Sn_Ir in Al₃Ir (space group P6₃/mmc) (25% Sn-doped) was studied in HSE06 hybrid DFT, where its density of states within about 0.4 eV of the Fermi level equals 0.156 states/eV per atom. Within r2SCAN meta-GGA, Ir₃LaPt₂ (space group P6/mmm) is found to have a lattice constant a of 5.365 Å and a lattice constant c of 4.347 Å. Within HSE06 hybrid DFT, TiSn3O8 (space group Immm) is found to have a hole mass (harmonic mean over directions) of 1.514 m_e and an energy of mixing from SnO2 and TiO2 in the P42/mnm structure of 24.59 meV/atom. Within PET-OMat-S (machine-learned potential), a neutral Mn-on-P antisite in MnMoP2 (space group P63/mmc) (32-atom cell, from the pure elements) is found to have a formation energy of 2.1 eV. Sr_Ba in Ba₂In₄SnZn₃ (space group P4̄m2) (25% Sr-doped) was studied in HSE06 hybrid DFT (remark: doubtful: the k-mesh, or the interpolation on it, may be too coarse), where its density of states within about 0.4 eV of the Fermi level equals 0.302 states/eV per atom. Within r2SCAN meta-GGA, Ga_In in InPd₆Sb (space group P6̄m2) (site fraction 1/6) is found to have a density of states within about 0.4 eV of the Fermi level of 0.422 states/eV per atom. Within GGA-PBEsol, Na2IrF6 (space group P-31m) is found to have a density of states within about 0.4 eV of the Fermi level of 0.572 states/eV per atom, a spin polarisation near the Fermi level of -58.97 % and a largest spin moment on one atom of 0.553 μB. Within r2SCAN meta-GGA, a film with its surfaces parallel to the (100) planes of Bi₃La (film thickness ca. 9 Å, Miller indices {110} in the underlying tetragonal lattice, Mg substitution at the outermost Bi positions) is found to have a density of states within about 0.2 eV of the Fermi level of 0.642 states/eV per atom. Within GGA-PBEsol, Se substituting for P (site 2 of 2) in Sc8P3S4 (space group C2/m) (1 in 6) is found to have a density of states within about 0.4 eV of the Fermi level of 0.417 states/eV per atom. Within optB88-vdW, Cl_F in LuF₃ (lutetium fluoride) (space group Pm3̄m) (site fraction 1/24) (remark: doubtful: it includes the strain energy of another functional's geometry) is found to have a substitution energy of 2.3 eV. Al₂PdTi₃ (space group Cmmm) was studied in EAM (force field) (remark: doubtful: it relaxed to a cell whose proportions differ from the given one's by over 8%), where its bulk modulus equals 95 GPa. Within GGA-PBEsol, a neutral Ce vacancy in CeRu2Ge2 (space group I4/mmm) (25-atom cell) is found to have a density of states within about 0.4 eV of the Fermi level of 1.531 states/eV per atom, a spin polarisation near the Fermi level of 35.12 % and a largest spin moment on one atom of 0.486 μB. The (100) surface of Mn2PAs (space group Pmn21) (9.7 Å film) was studied in HSE06 hybrid DFT, where its density of states within about 0.2 eV of the Fermi level equals 0.314 states/eV per atom, its spin polarisation near the Fermi level equals -15.53 % and its largest spin moment on one atom equals 3.602 μB. Within GGA-PBEsol, the (010) surface plane of RuTaTi₄ (space group C2/m) (d_slab = 8.9 Å) is found to have a surface energy of 2.2 J/m². Within r2SCAN meta-GGA, a neutral In vacancy in In2Ga3P5 (space group I-4m2) (30-atom cell) is found to have a mean outward shift of the defect site's first shell of neighbours of -0.241 Å and a largest shift of a host atom of 0.324 Å. Nb₄Pd₇Pt₅ (space group Cm) was studied in optB88-vdW (remark: doubtful: it includes the strain energy of another functional's geometry), where its formation energy equals -0.6 eV per atom.